| Formula | Space group | System | Functional | Result |
|---|---|---|---|---|
| Sr2Br3F13 | P-1 | (10-1) surface | r2SCAN | E_surf 0.10 J m⁻² |
| monoclinic Gd3Ti4SbO14 | P21 | - | r2SCAN+U | bulk modulus K 151 GPa |
| Sc2Nb2N | P4/nmm | - | r2SCAN | ρ_calc 5.86 g/cm^3; signed distance to the hull of all other phases (positive above) 87 meV/atom; crystal binding energy relative to isolated atoms 5.94 eV atom⁻¹; density of states at the Fermi level 0.84 per eV per atom |
| orthorhombic Sc3ZnB4 | Pmmm | - | a learned potential, on a structure that the potential relaxed and DFT didn't | volume after relaxation with a machine-learning interatomic potential instead of DFT 12.02 Å³/atom; formation energy from a machine-learning potential on its own relaxed structure without DFT relaxation -0.676 eV atom⁻¹; MLIP energy above competing phases (MLIP-relaxed structure, no DFT relaxation) 82 meV/atom |
| orthorhombic Sr2AgInP2H2 | Pccm | - | HSE06 | calculated band gap E_g 1.91 eV |
| Au3NbTe3Se | R3m | temperature: 300 | Boltzmann equation in PET-MAD, on a structure that the potential relaxed and DFT didn't | relative coherence contribution to the lattice thermal conductivity at room temperature (BTE, machine-learned potential) 5.61 %; fractional four-phonon scattering rate Γ_4/Γ_tot of heat-carrying phonons at room temperature from the Boltzmann transport equation (BTE) using an ML interatomic potential 25.8 %; cutoff MFP giving half of the total lattice thermal conductivity at room temperature by the BTE with a machine-learned force field 66.5 nm; BTE-calculated a-axis lattice thermal conductivity κ_L at room temperature using a machine learning potential (MLP) 1.09 W/mK; MLIP-based phonon thermal conductivity in the b direction at room temperature from Boltzmann transport theory 1.09 W/mK; κ_L along c at room temperature (MLIP-BTE) 1.15 W/mK |
| Pb4Zr3TiO12 | P21 | - | HSE06 | calculated band gap E_g 3.70 eV |
| orthorhombic ordered Cd0.5Zn0.5Sb2 | F222 | - | HSE06 | calculated minimum direct energy gap 0.58 eV |
| Rb2Ru2Re4Te11 | C2/c | - | r2SCAN | average volume per atom 29.6 Å³/atom |
| tetragonal Cu2AlTe2I | I-4m2 | - | r2SCAN with the gap of HSE06, with independent particles | optical constant k of the film at 248 nm 1.77; film n at 248 nm 2.96 |
| AlBO3 | C2/c | (100) surface | r2SCAN | E_surf 1.07 J m⁻² |
| trigonal CeHfGeO6 | P312 | - | r2SCAN | ρ_calc 7.15 g/cm^3; signed distance to the hull of all other phases (positive above) 143 meV/atom; crystal binding energy relative to isolated atoms 6.46 eV atom⁻¹ |